Calculated properties

threefold F beside Sr in polar HfO2 at Δμ(O) = −2 eV was studied in VASP (PBEsol, Makov-Payne), where its energy depth of the first captured electron equals -0.307 eV, its optical trap depth E_opt for the first electron equals 0.672 eV and its E_B equals 0.940 eV.